Calculations on CuAu$_{8}$Si$_{2}$ (space group Immm) with DFT-r2SCAN yield a formation energy of 0.08 eV/atom.

Calculations on Mg$_{2}$Pd$_{2}$Si (space group C2/c) with DFT-r2SCAN yield a formation energy of -0.61 eV/atom.